When thermal ALD of TiSi2 on Si/Ti-terminated C54-TiSi2(131) (axes a < b < c) from Ti(CH3)2Cp2, then SiH3CH3 (doses: 10 Pa for 2 s then 100 Pa for 10 s, with 5 s purges) is calculated with a mean-field microkinetic model on r2SCAN+rVV10//rev-vdW-DF2 (worse than guessing on published processes) (remark: this model missed its lab check; the model has no sink for the precursor's carbon, so any that stays limits growth; saturation is unsure, as dense layers rebuild the surface; no growth of TiSi2, with solid SiC favoured; that may be false, as this functional puts deposition too far uphill; not yet steady), the net growth per cycle of silicon at a deposition temperature of 300 °C is 0.00 atoms/nm² and the net growth per cycle of titanium at a deposition temperature of 300 °C is 0.00 atoms/nm².
When thermal ALD of Ti5Si3 on Si/Ti-terminated Ti5Si3(0001) from Ti(N(CH3)2)2Cl2, then SiH4 (doses: 10 Pa for 2 s then 100 Pa for 10 s, with 5 s purges) is calculated with a mean-field microkinetic model on optB88-vdW//rev-vdW-DF2 (worse than guessing on published processes) (remark: this model missed its lab check; growth from the precursor alone may be false; the model has no sink for the precursor's carbon, so any that stays limits growth; no growth of Ti5Si3, with solid SiC favoured; that may be false, as this functional puts deposition too far uphill; the precursor alone deposits more if its residues can form a compound), the net growth per cycle of silicon at a deposition temperature of 400 °C is 0.00 atoms/nm² and the net growth per cycle of titanium at a deposition temperature of 400 °C is 0.00 atoms/nm².
We ran a mean-field microkinetic model on r2SCAN+rVV10//rev-vdW-DF2 (worse than guessing on published processes) on thermal ALD of ZrSi2 on Si-terminated ZrSi2(021) (axes c < a < b) from Zr(N(CH3)2)4, then SiCl4, then H2 (doses: 10 Pa for 2 s then 100 Pa for 10 s then 100 Pa for 10 s, with 5 s purges) (remark: this model missed its lab check; growth from the precursor alone may be false; the model has no sink for the precursor's carbon, so any that stays limits growth; self-limited growth, off the film's composition, with solid ZrN favoured; the precursor alone deposits more if its residues can form a compound; growth that counts as self-limited may still rise with the dose) and found that its net growth per cycle of silicon at a deposition temperature of 400 °C is 0.00 atoms/nm² and its net growth per cycle of zirconium at a deposition temperature of 400 °C is 15 atoms/nm².